DFT results

TiN(100) (bare) versus OH-terminated a-SiO2 at 4.1 per nm², initial uptake of bis(cyclopentadienyl)ruthenium after the inhibitor trimethoxy(propyl)silane (100 Pa; a layer with a one-molecule gap in each cell wherever it stays), precursor partial pressure 10 Pa | transition-state theory on rev-vdW-DF2//r²SCAN+rVV10 (no better than guessing on published processes) (remark: this method missed its lab check on sticking probabilities; first steps on ideal surfaces, not a film's selectivity; one patch of a glass that a learned potential made; the limits are for a further step that takes 1 s or no time; the slab has a lower form; this approach missed its lab check on selectivity; uptake on TiN(100) may be too high) | lower limit of lg(r_TiN(100)/r_SiO2) at 150 °C 5.2 | lower limit of lg(r_TiN(100)/r_SiO2) at 250 °C 3.4 | lower limit of lg(r_TiN(100)/r_SiO2) at 350 °C 2.3 | upper bound of the log10 uptake-rate ratio of TiN(100) to SiO2 at 150 °C 10.3 | upper bound of the log10 uptake-rate ratio of TiN(100) to SiO2 at 250 °C 7.5 | upper bound of the log10 uptake-rate ratio of TiN(100) to SiO2 at 350 °C 5.7